Co(0001) at zero adsorbate coverage, etch step CH3F(g) → CH3 (on 3 Co) + F (on 3 Co) (CH3F breaking its C-F bond), lateral cell area of 0.84 nm² / transition-state theory on r2SCAN+rVV10 (remark: not checked against measurements) / common logarithm of the reaction frequency per free site in s⁻¹ at 25 °C, gas supplied at 1 Torr -7.1 / common logarithm of the reaction frequency per free site in s⁻¹ at 250 °C, gas supplied at 1 Torr -2.4 / common logarithm of the reaction frequency per free site in s⁻¹ at 600 °C, gas supplied at 1 Torr 0.5 / log10 of the surface reaction rate constant in s⁻¹ at 25 °C, from the adsorbed state -2.1 / log10 of the surface reaction rate constant in s⁻¹ at 250 °C, from the adsorbed state 4.5 / log10 of the surface reaction rate constant in s⁻¹ at 600 °C, from the adsorbed state 8.1
2×1-reconstructed silicon (001) surface passivated with hydrogen, reaction GeCl2(g) + H* → GeHCl2* (insertion in a surface bond) at a surface Ge atom next to Si, periodic cell with a 2.36 nm² cross section / transition-state theory on HSE06-D3(BJ)//r2SCAN+rVV10 with a CCSD(T) cluster correction (remark: not checked against measurements) / log10 of the number of barrier crossings per second per free site from the gas at 1 Torr and 400 °C -4.2 / log10 of the number of barrier crossings per second per free site from the gas at 1 Torr and 600 °C -2.9 / log10 of the number of barrier crossings per second per free site from the gas at 1 Torr and 800 °C -2.0 / log10 of the number of barrier crossings per second per free site from the gas at 1 Torr and 1000 °C -1.4 / base-10 logarithm of the forward reaction rate constant (s⁻¹) from the adsorbed complex at 400 °C 3.1 / base-10 logarithm of the forward reaction rate constant (s⁻¹) from the adsorbed complex at 600 °C 5.2
H-covered GaP(001)-2×2, reaction PH3(g) + H* → PH2* + H2(g) (exchange with a surface group; the molecule's H atom bonds to the surface group's H atom, and the rest of the molecule stays on the surface) at a surface P atom, one H on each dimer, 1.18 nm² cell / transition-state theory on RPBE//r2SCAN+rVV10 (remark: not checked against measurements) / log10 of the number of barrier crossings per second per free site from the gas at 1 Torr, 400 °C -12.6 / log10 of the number of barrier crossings per second per free site from the gas at 1 Torr, 550 °C -9.9 / log10 of the number of barrier crossings per second per free site from the gas at 1 Torr, 700 °C -7.9
GaN (0001) face covered with adsorbed hydrogen, reaction GaCl3(g) + H* → GaCl2* + HCl(g) (exchange with a surface group; the molecule's Cl atom bonds to the surface group's H atom, and the rest of the molecule stays on the surface) at a surface Ga atom, fractional H surface coverage 0.75, slab supercell with 1.05 nm² surface area per side / transition-state theory on RPBE//r2SCAN+rVV10 (remark: not checked against measurements; a lower path may exist) / log10 of the number of barrier crossings per second per free site from the gas at 1 Torr, 700 °C -4.1 / log10 of the number of barrier crossings per second per free site from the gas at 1 Torr, 900 °C -3.0 / log10 of the number of barrier crossings per second per free site from the gas at 1 Torr, 1100 °C -2.2 / log10 of the surface reaction rate constant in s⁻¹, starting from the adsorbed state, at 700 °C 5.2 / log10 of the surface reaction rate constant in s⁻¹, starting from the adsorbed state, at 900 °C 6.6 / log10 of the surface reaction rate constant in s⁻¹, starting from the adsorbed state, at 1100 °C 7.6
otherwise Cl-covered Si(001)-2×1, reaction SiH3CH3(g) → SiH2CH3* + H* (dissociative adsorption) at the two atoms of one dimer (bare Si and bare Si), 2.36 nm² cell / transition-state theory on HSE06-D3(BJ)//r2SCAN+rVV10 with a CCSD(T) cluster correction (remark: r2SCAN+rVV10 missed its lab check on barriers) / log10 of the number of barrier crossings per second per free site from the gas at 1 Torr, 400 °C 3.8 / log10 of the number of barrier crossings per second per free site from the gas at 1 Torr, 600 °C 3.3 / log10 of the number of barrier crossings per second per free site from the gas at 1 Torr, 800 °C 3.1 / log10 of the number of barrier crossings per second per free site from the gas at 1 Torr, 1000 °C 3.0 / log10 of the surface reaction rate constant in s⁻¹, starting from the adsorbed state, at 400 °C 9.7 / log10 of the surface reaction rate constant in s⁻¹, starting from the adsorbed state, at 600 °C 10.3
fluorinated α-Al2O3(0001), with 15.3 F per nm², ligand transfer F* + SiCl4 → Cl* + SiFCl3, which hands Cl to a top Al atom (originally bonded to 3 O and 3 F; already with 1 Cl in place of as many F), 1.37 nm² cell / transition-state theory on RPBE//r2SCAN+rVV10 (remark: r2SCAN+rVV10 missed its lab check on barriers; a higher saddle may lie on the way; a surface atom is also pulled from its site) / common logarithm of the reaction frequency per free site in s⁻¹ at 150 °C, gas supplied at 1 Torr -21.3 / common logarithm of the reaction frequency per free site in s⁻¹ at 250 °C, gas supplied at 1 Torr -16.8 / common logarithm of the reaction frequency per free site in s⁻¹ at 350 °C, gas supplied at 1 Torr -13.7
H-covered 4H-SiC(0001), reaction CH4(g) + H* → CH3* + H2(g) (exchange with a surface group; the two bonds swap partners) at a surface Si atom, 0.98 nm² cell / transition-state theory on ωB97M-V//r2SCAN+rVV10 (remark: not checked against measurements) / log10 of the number of barrier crossings per second per free site from the gas at 1 Torr, 1100 °C -9.3 / log10 of the number of barrier crossings per second per free site from the gas at 1 Torr, 1350 °C -7.3 / log10 of the number of barrier crossings per second per free site from the gas at 1 Torr, 1600 °C -5.7
α-cristobalite SiO2(101) slab terminated by 4.9 single Si–OH groups per nm² of surface, etch step (*CH2)SiF2(CH3) + HCl(g) → *CH3 + SiClF2(CH3)(g) (HCl breaking the last Si-C back bond), periodic slab with a lateral area of 1.63 nm² / transition-state theory on HSE06-D3(BJ)//r2SCAN+rVV10 with a CCSD(T) cluster correction (remark: r2SCAN+rVV10 missed its lab check on barriers) / decadic logarithm of the barrier-crossing frequency per vacant site in s⁻¹ from the gas at 1 Torr and 25 °C -25.9 / decadic logarithm of the barrier-crossing frequency per vacant site in s⁻¹ from the gas at 1 Torr and 250 °C -13.7 / decadic logarithm of the barrier-crossing frequency per vacant site in s⁻¹ from the gas at 1 Torr and 600 °C -7.2 / log10 k (k in s⁻¹, reaction from the adsorbed state, 25 °C) -23.1 / log10 k (k in s⁻¹, reaction from the adsorbed state, 250 °C) -7.9 / log10 k (k in s⁻¹, reaction from the adsorbed state, 600 °C) 0.1